DFT results

[r²SCAN] monoclinic LiGeTaO5 (space group C2/c): formation energy = -2.52 eV per atom
[r²SCAN] Hf2Nb3Si4 (space group P21/c): volume = 16.4 Å³ per atom